We ran PBEsol, harmonic on NaO3Tc in Pm-3m and found that its lowest Γ-point optical phonon frequency (PBEsol, negative if imaginary) is 123 1/cm, its GGA-PBEsol frequency of the top Gamma-point phonon excluding the LO shift is 664 1/cm, its PBEsol frequency of the softest cell-doubling mode (negative values denote imaginary modes) is -63 1/cm, its most negative phonon frequency (PBEsol, 0 if no imaginary modes) is -63 1/cm, its highest phonon frequency calculated with PBEsol is 800 1/cm and its octahedral tilt mode frequency (PBEsol, negative if imaginary) is -61 1/cm. When chalcopyrite GeSb2Zn is calculated with r²SCAN+rVV10, the average volume per atom is 28.1 Å^3/atom. When MoIr in P4/mmm is calculated with anisotropic Eliashberg theory in r²SCAN, the anisotropic Eliashberg T_c (r2SCAN) is 0.4 K. In experiments on MoIr (hexagonal, P63/mmc), the superconducting temperature is 1.85 K. When AlBCu2Se4 in I-42m is calculated with the Wannier-Mott model (on r²SCAN's masses and permittivity), the Wannier-Mott exciton radius is 37.4 angstrom and the excitonic binding energy E_B from the Mott–Wannier model is 0.024 eV.